Simulation summary

With HSE, we obtain for As on Si's site next to Ti on Si's site in 4H-SiC (P63mc) (4H polytype, charge 0, spin 1/2, on the hexagonal site of Si and the quasi-cubic site of Si, about Cs symmetry) a net spin on all the As atoms of 0.02 electrons, a net spin on all the C atoms of 0.09 electrons, a net spin on all the Si atoms of 0.09 electrons and a net spin on all the Ti atoms of 0.80 electrons.

Calculations on As on Ge's site next to a vacancy of Ge in diamond-cubic Ge (Fd-3m) (at the measured lattice, charge -2, spin 1/2, about Cs symmetry) with DD-PBE0 on HSE06 geometries (remark: probably depends on the cell's size; sensitive to the k-mesh) yield a net spin on all the As atoms of 0.01 electrons and a net spin on all the Ge atoms of 0.99 electrons.